According to r²SCAN+rVV10, C-substituted o-Hf0.5Zr0.5O2 (Pca2₁, polar) with C on 1.56% of anion sites and compensating vacancies on 1.56% of O sites (stress-free, one Hf16Zr16CO62 SQS, monodomain, 1 = long axis, 3 = polarization direction with fluorite as the nonpolar reference) (remark: not checked against measurements) has a piezoelectric constant d33 of -1.4 pm/V, a piezoelectric constant d31 of -2.3 pm/V, a piezoelectric constant d32 of -2.0 pm/V, a piezoelectric constant d15 of -1.9 pm/V, a piezoelectric constant d24 of 9.4 pm/V and a piezoelectric constant d33,f of a clamped film (along c) of -2.72 pm/V.